Simulation summary

- AlBrI2 adsorbed on Al-terminated D023-ZrAl3(110): rev-vdW-DF2 (remark: some starts fell apart, so it may be short-lived) change in zero-point energy upon adsorption 0 eV, total net Bader charge summed over the adsorbate atoms -1.23 e, Δφ on adsorption at 1.47 nm² per adsorbate 0.26 eV, top harmonic vibrational frequency of the adsorbed species 298 cm-1
- MgZnO2 (Pmc21) with Ce on 3.12% of the Mg sites (6.6×10²⁰ cm⁻³), ordered alloy, periodic array of neutral dopants, at the undoped r2SCAN lattice, no spin-orbit coupling: TASK on r2SCAN geometries (remark: not checked against measurements) Fermi level relative to the conduction band minimum of the undoped host at the same electron concentration with a jellium background 0.691 eV
- diamond cubic elemental silicon, gallium on a lattice site adjacent to a manganese interstitial defect, N↑ − N↓ equivalent to 5 μB at q = +1 and 4 μB at q = 0: DFT-HSE06 (remark: such values missed their lab check) emission FWHM at 0 K for hole capture in charge state 0 0.11 eV
- reaction SiH2Cl2* → SiH2Cl* + Cl* on Si-terminated IrSi(011) (axes b < a < c) precovered with 2.5 CH2CHCH2 per nm², lateral cell area: 1.57 nm²: r2SCAN+rVV10//rev-vdW-DF2 (remark: not checked against measurements) reaction energy with each species adsorbed separately -1.66 eV
- anatase titanium(IV) oxide, aluminum-on-titanium substitution, N↑ − N↓ equivalent to 1 μB at q = 0 and 0 μB at q = -1: HISS (remark: the same atoms are lower as another defect; the carrier changes its orbital on the way; the host also self-traps holes; such barriers missed their lab check, and real ones can be far lower) nonradiative hole capture barrier in the Marcus approximation, charge state -1 before capture 0.01 eV
- interstitial B in a heterostructure of amorphous HfO2 between TiN(001) electrodes, interface #1, 1.3 Å from the electrode's outermost atomic layer, 8.6×10¹³/cm²: DFT-PBEsol (remark: one site in one model; not checked against measurements) formation energy at the electrode's Fermi level (against α-rhombohedral B) 1.38 eV
- m-hafnium(IV) oxide, barium-on-hafnium substitution adjacent to a tungsten-on-hafnium substitution, charge 0, atom: Ba with 8 O at 2.37 to 3.26 Å, part of the defect: PBEsol ΔSCF on r2SCAN geometries (remark: such values missed their lab check, which had only other elements) Ba 3d core-level binding energy shift relative to substitutional Ba on the Hf site in charge state -2 0.66 eV
- non-crystalline Hf2Si2O5N2, reaction Si-O + NH3 → Si-NH2 + H-O of one molecule with one Si-O bond, reaction at one typical bond 1.6 Å long, with 2 O and 2 N around the attacked silicon and 1 Si and 2 Hf around the outgoing oxygen, whose remaining bonds lie 94° and 154° from the reacting bond: r2SCAN+rVV10 (remark: not checked against measurements; a learned potential made the glass; other bonds change too; the search is unsure in glasses with a metal) pre-reactive complex energy relative to the separated reactants (free molecule and empty glass) 0.13 eV